- intermetallic Zr2RuZn (P4/mmm): HSE06 (remark: without LO-TO splitting) highest-frequency Γ mode without LO–TO splitting 238 cm^-1
- Ni5Ag (P4/mmm): EAM (force field) (remark: without LO-TO splitting) highest-frequency Γ mode without LO–TO splitting 294 cm^-1
- GaAl2P2N (Imm2): LDA (remark: without LO-TO splitting) highest-frequency Γ mode without LO–TO splitting 541 cm^-1
- stannite CZGeSe (I-42m), +2% equibiaxial strain in (001): r²SCAN (remark: without LO-TO splitting) highest-frequency Γ mode without LO–TO splitting 257 cm^-1
- BaYCuS3 (barium yttrium copper sulfide) (Cmcm): PBEsol (remark: without LO-TO splitting) highest-frequency Γ mode without LO–TO splitting 320 cm^-1
- NbIn2 (P4/mmm): HSEsol (remark: without LO-TO splitting) highest-frequency Γ mode without LO–TO splitting 204 cm^-1
- NbCu3 (P4/nmm): HSE06 (remark: without LO-TO splitting) highest-frequency Γ mode without LO–TO splitting 238 cm^-1
- intermetallic NiPt2 (I4/mmm): EAM (force field) (remark: without LO-TO splitting) highest-frequency Γ mode without LO–TO splitting 230 cm^-1
- L12 AuCu3 (Pm-3m): LDA (remark: without LO-TO splitting) highest-frequency Γ mode without LO–TO splitting 237 cm^-1
- intermetallic Au2NiGa (P4/mmm), lattice fixed to that of Ir2NiGa: PET-OMat-S (machine-learned potential) (remark: without LO-TO splitting) highest-frequency Γ mode without LO–TO splitting 252 cm^-1
- Be3HgTe4 (beryllium mercury telluride) (P-43m), -1.5% equibiaxial strain in (110): LDA (remark: without LO-TO splitting) highest-frequency Γ mode without LO–TO splitting 501 cm^-1
- RbCs2NbO4 (I-42m): r²SCAN (remark: without LO-TO splitting) highest-frequency Γ mode without LO–TO splitting 808 cm^-1
- TaTi2SiC4 (P3m1), -0.8% uniaxial strain along [0001]: r²SCAN (remark: without LO-TO splitting) highest-frequency Γ mode without LO–TO splitting 773 cm^-1
- intermetallic Y2Co2Cu (Immm): PBEsol (remark: without LO-TO splitting) highest-frequency Γ mode without LO–TO splitting 219 cm^-1
- 2H-metallic silver: SCC-DFTB (tight binding) (remark: without LO-TO splitting) highest-frequency Γ mode without LO–TO splitting 108 cm^-1
- intermetallic Mo7Ir (I4/mmm): PBEsol (remark: without LO-TO splitting) highest-frequency Γ mode without LO–TO splitting 257 cm^-1
- ClF (P21/c), at 6 GPa: r2SCAN+D3(BJ) (remark: without LO-TO splitting) highest-frequency Γ mode without LO–TO splitting 687 cm^-1
- intermetallic Ni5Al3 (Cmmm), +3% equibiaxial strain in (010): PBEsol (remark: without LO-TO splitting) highest-frequency Γ mode without LO–TO splitting 375 cm^-1
- VMoSi2C4 (P3m1): HSE06 (remark: without LO-TO splitting) highest-frequency Γ mode without LO–TO splitting 847 cm^-1
- CaCd2Zn2Te5 (calcium cadmium zinc telluride) (R3m), -1.5% strain applied along the [0001] axis: r²SCAN (remark: without LO-TO splitting) highest-frequency Γ mode without LO–TO splitting 235 cm^-1
- Au2C (gold carbide) (P63/mmc), lattice fixed to that of Au2B: HSE06 (remark: without LO-TO splitting) highest-frequency Γ mode without LO–TO splitting 256 cm^-1
- intermetallic TaIr (Pnma): PBEsol (remark: without LO-TO splitting) highest-frequency Γ mode without LO–TO splitting 193 cm^-1
- Sr3Ga2SnSi (strontium gallium tin silicide) (Imm2): r²SCAN (remark: without LO-TO splitting) highest-frequency Γ mode without LO–TO splitting 267 cm^-1
- PbCdSn2Se4 (lead cadmium tin selenide) (C2/m): PET-OMat-S (machine-learned potential) (remark: without LO-TO splitting) highest-frequency Γ mode without LO–TO splitting 143 cm^-1